compound & case & functional & remark & log10(k_rev/s⁻¹) at 300 °C, per site at unit coverages \\
\hline
the reaction acac* + NH3* → Hacac* + NH2* on Ru(0001) & Hacac: acetylacetone (enol), acac: acetylacetonate & harmonic transition-state theory on rev-vdW-DF2 & this method missed its lab check on barriers & 7.6 \\
elementary step Mo(HF)NF* → MoNF* + HF* on the Mo/N termination of β-Mo₂N(001) & - & harmonic transition-state theory on r2SCAN+rVV10//rev-vdW-DF2 & the same calculation in rev-vdW-DF2 missed its lab check on barriers; a lower minimum than the products' lies just after the saddle; no saddle, as the path falls straight to the products & 9.1 \\